DFT results

TiOsTe (F-43m) by r2SCAN -> volume per atom 19 Å³ per atom
cubic Fe$_2$Pd$_3$CuC (Fd$\bar{3}$m) by PBE -> E$_f$ 0.2 eV/atom
orthorhombic GeSc$_2$Se$_2$Te$_2$ (Pmm2) by PBE (remark: doubtful: the gap is so narrow that the bands may be crossed or inverted) -> calculated lowest direct bandgap 0.386 eV
tetragonal BaPbTi$_2$S$_6$ (P4/mmm) by revTPSS -> density of states within about 0.2 eV of the Fermi energy 0.246 states/eV per atom
BaO2 (I4/mmm), on the lattice of SrO2 by r²SCAN+rVV10 -> K$_0$ 170 GPa [observed: unstrained BaO2 (I4/mmm): bulk modulus = 105 GPa]
trigonal FeI$_2$ (P$\bar{3}$m1) by LDA (VWN) -> magnetic moment 0.0 μB/atom
tetragonal HgInGaTe$_4$ (I$\bar{4}$) by HSE06@PBE -> calculated bandgap energy 1.2 eV
tetragonal YBiV$_2$O$_8$ (I$\bar{4}$) by MACE-MPA-0 (machine-learned potential) -> K$_0$ 135 GPa
monoclinic Co$_2$ZnNb$_2$O$_8$ (C2/c) by PBE+U -> lattice parameter along the a axis 9.032 Å, b-axis lattice constant 8.481 Å, length of lattice vector c 9.723 Å, conventional-cell β 115.9 deg
orthorhombic Al$_3$AsSb$_2$ (Imm2), -3% biaxial strain in the (001) plane by PET-MAD-S 1.6 (machine-learned potential) -> elastic strain energy 13.52 meV/atom, half-trace of the in-plane stress tensor (compression negative) -2.741 GPa
monoclinic CdSnCu$_2$S$_4$ (C2) by PBE+D3(BJ) -> crystal density 5.758 g/cc, mean nearest-neighbour distance 2.456 Å, lattice parameter along the a axis 7.428 Å, b-axis lattice constant 7.428 Å, length of lattice vector c 6.298 Å, conventional-cell β 126.1 deg [observed: CdSnCu2S4 (tetragonal, I-42m): density = 4.75 g/cm³ (experimental)]
rutile MoO2 (P42/mnm), on the lattice of PtO2 by r2SCAN -> magnetic moment 0.7 μB/atom
trigonal NbSeTe (P3m1), +0.75% biaxial strain in the (0001) plane by PBE+D3(BJ) -> elastic strain energy 1.048 meV/atom, half-trace of the in-plane stress tensor (compression negative) 1.236 GPa
tetragonal LuFe$_9$Ge$_2$ (I4$_1$/amd) by PBE -> magnetic moment 1.5 μB/atom
Al3PAsSb (Cm), +3% biaxial strain in the (001) plane by GW (G0W0@PBE) -> calculated lowest direct bandgap 1.643 eV
monoclinic Al$_5$PAs$_2$Sb$_2$ (Cm), +2.4% uniaxial strain along [001] by PBE (remark: doubtful) -> harmonic average of the effective mass of holes over crystal directions 0.339 m₀
orthorhombic Co$_9$Pd (Amm2) by PET-OMat-S (machine-learned potential) (remark: without LO-TO splitting) -> highest-frequency Γ mode without LO–TO splitting 261 cm⁻¹
orthorhombic Zr$_4$NbO$_{10}$ (Immm) by r²SCAN+D3(BJ)-ATM -> calculated bandgap energy 0.0 eV
trigonal PtS$_2$ (P$\bar{3}$m1), +2% biaxial strain in the (0001) plane by PBE+D3(BJ) -> elastic strain energy 10.28 meV/atom, half-trace of the in-plane stress tensor (compression negative) 4.790 GPa
monoclinic Ga$_4$Te$_2$SeS (Cm) by PBE+D3(BJ) -> harmonic average of the effective mass of holes over crystal directions 0.226 m₀, Voigt–Reuss–Hill shear modulus 17.40 GPa, E$_{VRH}$ 43.58 GPa, Poisson's ratio (Hill) 0.252, speed of sound (longitudinal, polycrystalline) 3.218 km/s
Ni (Fm-3m), spins ferromagnetic by LDA -> density of states within about 0.4 eV of the Fermi energy 1.573 states/eV per atom, electron spin polarization in an energy window around E$_F$ -62.27 %, max. atomic spin moment m$_s$ 0.632 μ_B [observed: Ni (fcc, Fm-3m): ordered moment = 0.6 μB (for Ni, 0 K, neutron diffraction)]
fluorite-type PtGa$_2$ (Fm$\bar{3}$m), +1.6% biaxial strain in the (001) plane by vdW-DF-cx -> minimum optical phonon frequency ω$_{min}$ at the Γ point (imaginary modes negative) 160.5 cm⁻¹
monoclinic Au$_2$BiSbSe$_4$ (Cc) by r²SCAN+rVV10 (remark: doubtful: it includes the strain energy of another functional's geometry) -> E$_f$ -0.1 eV/atom
monoclinic Ga$_2$NP (Cm), +1.5% uniaxial strain along [001] by PBE+D3(BJ) -> volume per atom 16 Å³ per atom
GaSbAs2 (P-4m2), on the lattice of GaAlAs2 by RPBE -> calculated bandgap energy 0.0 eV
SeS (P2) by PBE -> calculated bandgap energy 0.9 eV
trigonal YScGaN$_3$ (P3m1), +2% uniaxial strain along [11-20], other dimensions held by PBEsol (remark: doubtful) -> m$_e$* 0.35 m₀
CdCuO2 (P4/mmm) by PET-OMat-S (machine-learned potential) (remark: without LO-TO splitting) -> highest-frequency Γ mode without LO–TO splitting 469 cm⁻¹
sphalerite (ZnS), +2% uniaxial strain along [111], other dimensions held by GW (G0W0@PBE) -> calculated lowest direct bandgap 3.201 eV [observed: ZnS (sphalerite, F-43m): band gap = 3.8 eV (p-type)]
InAl3O6 (R3), -0.75% biaxial strain in the (10-10) plane by PBE -> length of lattice vector c 13.36 Å, crystal density 5.027 g/cc, mean nearest-neighbour distance 1.904 Å, minimum distance from Al to its nearest neighbors 1.869 Å, maximum distance from Al to its first-shell neighbors 2.034 Å, strain component in the direction normal to (10$\bar{1}$0) 0.495 %
orthorhombic CaPbTi$_2$O$_6$ (Pmm2), on the lattice of SrPbTi2O6 by PBE -> minimum optical phonon frequency ω$_{min}$ at the Γ point (imaginary modes negative) 79.01 cm⁻¹, average high-frequency dielectric constant 5.252, n$_∞$ (orientational average) 2.292
beta-Mg$_2$Si by SevenNet-0 (machine-learned potential) -> K$_0$ 54 GPa [observed: bulk modulus = 55 GPa (Voigt average from measured stiffnesses)]